Task: estimate the TM result for SnZnSi2O6 in R3, no. 146 (remark: doubtful: it includes the strain energy of another functional's geometry).
Answer: E_form -2.19 eV atom⁻¹

Q: What does SevenNet-l3i5 (machine-learned potential) give for Mg6Co4ZnCdSi4 in Cm, no. 8?
A: The G_Hill is 45.73 GPa, the modulus of elasticity (Hill average) is 118.6 GPa, the Poisson's ratio (Voigt–Reuss–Hill average) is 0.297, the polycrystalline longitudinal sound velocity is 5.894 km/s, the v_t (polycrystal) is 3.170 km/s and the elastic Debye temperature θ_D is 424.3 K.

Task: estimate the DFT-HSE06 result for PtZrSe3Te in Pm (on the lattice of HfZrSe3Te) (remark: doubtful).
Answer: theoretical smallest direct gap 0.436 eV

Task: estimate the DFT (LDA) result for FeCoPtNi in Pmmm.
Answer: orbital contribution to the magnetic moment of the most magnetic element 0.086 μB

Q: What does DFT-r2SCAN give for ZrCd2 in I41/amd (-2.25% biaxial strain in the (001) plane, other dimensions held)?
A: The density of states within about 0.4 eV of the Fermi energy is 0.826 states/eV per atom, the E_strained − E_unstrained is 14.74 meV atom⁻¹ and the mean biaxial stress (tension positive) is -4.765 GPa.

Q: What does HSE12 give for Tl2VSCl5 in I4mm (+2% biaxial strain in the (001) plane)?
A: The theoretical smallest direct gap is 2.507 eV.

Task: estimate the DFT-PBEsol result for the Ba-Co-Ga compound BaCoGa6 in P4/mmm, no. 123 (at a pressure of 10 GPa).
Answer: density of states within about 0.2 eV of the Fermi energy 0.412 states/eV per atom

Task: estimate the rev-vdW-DF2 result for FeCl2F6 in R-3, no. 148 (with the lattice vectors of OsCl2F6) (remark: doubtful: the average over energy may be far from the value at the Fermi level itself, and can even change the other way).
Answer: density of states within about 0.2 eV of the Fermi energy 0.624 states/eV per atom

Q: What does DFT-HSE06 give for the Ti-Ta-Co-Pt compound TiTaCo5Pt in Pmm2, no. 25 (remark: without LO-TO splitting)?
A: The highest Γ-point phonon frequency is 305 cm-1.

Q: What does DFT-r2SCAN give for RuRhCo2Al4 in I4/mmm?
A: The elastic stiffness coefficient c33 is 379.5 GPa, the elastic stiffness coefficient c44 is 141.5 GPa, the Poisson's ratio (Voigt–Reuss–Hill average) is 0.231, the polycrystalline longitudinal sound velocity is 7.306 km/s, the v_t (polycrystal) is 4.320 km/s and the elastic Debye temperature θ_D is 617.4 K.

Q: What does DFT-r2SCAN give for BAl4P4As in R3m, no. 160?
A: The hole conductivity effective mass (directional harmonic mean) is 0.349 m_e.

Task: estimate the DFT (LDA) result for cadmium hafnium nitride (CdHfN2) in P3m1, no. 156.
Answer: hole conductivity effective mass (directional harmonic mean) 0.372 m_e, G_Hill 64.45 GPa, modulus of elasticity (Hill average) 174.1 GPa, elastic stiffness coefficient c11 344.4 GPa and elastic stiffness coefficient c12 121.4 GPa